Computed values

formula, space group, system, method, result, experiment
WI4Cl2, P-1, -, HSE06, calculated minimum direct band gap 0.41 eV, -
CsGeF3, R3m, -, HSE06, calculated minimum direct band gap 5.03 eV, -
KIn2, P6/mmm, -, r²SCAN, total magnetic moment per atom 0.0 Bohr magnetons per atom, -
NaOH·2H2O, Cm, -, r2SCAN+rVV10, low-frequency dielectric constant 8, -
YNiH3, Cmcm, -, r²SCAN, E_form -0.6 eV per atom, -
ZrTcSb, I4/mmm, -, r²SCAN, total magnetic moment per atom 0.0 Bohr magnetons per atom, -
Ra2ZnF6, Fm-3m, -, r²SCAN, average volume per atom 16 Å3/atom, -
AuAlGeSe4, C2, -, HSE06, calculated energy gap 2.1 eV, -
LaHSe, P-6m2, carriers: holes, "PBEsol, with HSE06's band energies", acoustic-phonon share of the inverse hole mobility 1/μh (nearest 5%) 5 %; HSE06 valence-band density-of-states mass 0.54 m_0, -
defect chalcopyrite mercury thiogallate, I-4, -, r2SCAN+rVV10, crystallographic density Dx 4.96 g/cm^3; energy above the convex hull of competing phases -26 meV atom⁻¹; crystal binding energy relative to isolated atoms 3.41 eV per atom, density 5 g/cm³ (defect chalcopyrite)
La2Al2Br, P63/mmc, -, PBEsol, E_form -0.9 eV per atom, -
Zn2NBr, Pna21, -, r²SCAN, high-frequency dielectric constant ε∞ 4.93, -
NaH2Se(SeH), P21, -, DD-RSH-CAM with spin-orbit coupling, calculated energy gap 4.6 eV, -
cadmium zirconate (CdZrO3), R3c, temperature: 300, "Boltzmann equation in PET-MAD, on a structure that the potential relaxed and DFT didn't", "Tr(κL)/3 at 300 K (BTE, ML interatomic potential) 5.29 W/m-K; phonon thermal conductivity in the direction of highest conductivity at 300 K from Boltzmann transport calculations with an ML potential 5.49 W/m-K; smallest eigenvalue of κ_lat (ML potential, phonon BTE, T = 300 K) 4.90 W/m-K; anisotropy factor κ_lat(max)/κ_lat(min) at T = 300 K from the BTE with MLIP force constants 1.12; direction-averaged LTC in the isotopically pure limit at 300 K (MLP-based phonon BTE) 5.34 W/m-K; average phonon linewidth-to-frequency ratio at 300 K from the Boltzmann transport equation with a machine-learned interatomic potential 3.1 %", -
KMg4As3, R-3m, -, "r2SCAN+rVV10 with independent particles and r2SCAN+rVV10's gap, at long wavelengths", IPA birefringence Δn(0) in the static limit 0.042; long-wavelength refractive index (IPA) 2.71, -
Cu2Al2Si3P7, C2, temperature: 1200, "PET-MAD, by classical dynamics at 300 K", linear expansion coefficient α at 300 K from uMLIP molecular dynamics 6.5 ppm/°C, -
KVBr6, C2/c, -, r²SCAN, E_form -1.1 eV per atom, -
Tl2PbS2, P-3m1, -, optB86b-vdW, crystallographic density Dx 7.77 g/cm^3; energy above the convex hull of competing phases 4 meV atom⁻¹, -
hexagonal lithium strontium phosphate, P63, -, r2SCAN+rVV10, min ω_opt(Γ) -45 cm^-1; highest zone-centre phonon wavenumber with the longitudinal-optical (LO) correction 1137 cm^-1, -
KAcThTe4S2, I4mm, -, r2SCAN+rVV10, calculated energy gap 0.0 eV, -
K2NiF4-type calcium orthogermanate, -, -, "a calculation of effective masses (r2SCAN on HSE06's structure, without spin-orbit coupling)", hole effective mass in the lightest direction 0.80 m_0; largest principal effective mass of holes 2.33 m_0; energy separation between the highest and second-highest valence bands at the VBM k-point 0.25 eV; minimum energy separation to the next conduction band for states near the CBM 1.42 eV; minimum VB1–VB2 splitting over states near the VBM 0.16 eV, -
Pb2CdTeO6, R-3, -, r²SCAN, high-frequency dielectric constant ε∞ 5.25; min ω_opt(Γ) 67 cm^-1; highest zone-centre phonon wavenumber with the longitudinal-optical (LO) correction 701 cm^-1, -
RaZrO3, Pm-3m, -, r²SCAN, incompressibility 160 GPa, -
B1 magnesium telluride, -, -, r2SCAN+rVV10, largest principal effective mass of holes 0.58 m_0; energy separation between the highest and second-highest valence bands at the VBM k-point 0.00 eV; minimum energy separation to the next conduction band for states near the CBM 2.46 eV; minimum VB1–VB2 splitting over states near the VBM 0.00 eV, -